{"formula": "Si3 Sn1", "sg": "Pmn21", "xc": "PET-MAD-S 1.6 (machine-learned potential)", "cell volume per atom [Å³ per atom]": 23.4}